First-principles data

| formula | symmetry | system | observed | theory | remark | result |
|---|---|---|---|---|---|---|
| WIr2Rh | Amm2 | neutral point defect W_Rh, simulation box of 32 atoms | - | r2SCAN+D3(BJ)-ATM | - | average DOS within approximately ±0.4 eV of the Fermi level 0.551 states/eV per atom |
| Y6SiTe3S2(100) surface | C2/m | slab thickness = 10.0 Å | - | HSE06 hybrid DFT | - | average DOS within approximately ±0.2 eV of the Fermi level 0.465 states/eV per atom |
| B2 CoGa | Pm-3m | point defect Ge_Co, 1 out of 16 | - | MS-PBEl | doubtful: it includes the strain energy of another functional's geometry | substitution energy E_sub 1.81 eV |
| L10 NiFe | P4/mmm | Co substituting for Fe, 1 in 16 | - | DFT (PBEsol) | - | substitution energy E_sub 0.02 eV |
| LiNbO3-type zinc metastannate | - | point defect Sc_Zn, 1 out of 8 | undoped ZnSnO3 (R3c): band gap 3.4 eV | HSE06 hybrid DFT | - | computed largest spacing between adjacent energy levels near the Fermi level 2.835 eV; computed HOMO-LUMO energy gap ΔEHL 0.000 eV |
| VWMoRu(110) surface | F-43m | slab thickness = 10.8 Å | - | DFT (PBEsol) | - | average DOS within approximately ±0.2 eV of the Fermi level 0.921 states/eV per atom |
| MnNiN2 | I-42d | - | - | MACE-MPA-0 (machine-learned potential) | - | V/N 9.9 A^3/atom |
| Ca2Ni(001) surface | Cmcm | slab thickness = 9.9 Å | - | DFT (PBEsol) | - | surface energy σ 0.73 J m-2 |
| Hf3V2Ge3 | P63/mcm | - | - | r2SCAN meta-GGA | - | average DOS within approximately ±0.4 eV of the Fermi level 0.559 states/eV per atom |
| Ni3Ge2 | P2/c | - | - | optB88-vdW | - | average DOS within approximately ±0.4 eV of the Fermi level 0.495 states/eV per atom |
| Sc2CdSnO6 | R3 | neutral point defect Sn_Cd, simulation box of 40 atoms | - | HISS | - | computed HOMO-LUMO energy gap ΔEHL 2.911 eV |
| RuRh5Al6 | Immm | (001) surface, 12.6 Å film | - | optB88-vdW | doubtful: it includes the strain energy of another functional's geometry | surface energy σ 2.16 J m-2 |
| ordered SrMg0.5Zn0.5 | P4/mmm | - | - | r2SCAN+D3(BJ) | - | formation energy -0.10 eV atom⁻¹ |
| SnGe5Si8 | R3m | neutral point defect Vac_Si (site 8 of 8), simulation box of 42 atoms | - | GFN1-xTB (tight binding) | doubtful: a label or description may not fit the structure that was computed | average DOS within approximately ±0.4 eV of the Fermi level 0.226 states/eV per atom |
| Au3Ag12Cu | P4/mmm | point defect Hg_Au (site 1 of 2), 1 out of 6 | - | r2SCAN meta-GGA | - | substitution energy E_sub 0.21 eV |
| BaPdS2 | Cmcm | - | - | AM05 | - | formation energy -1.20 eV atom⁻¹ |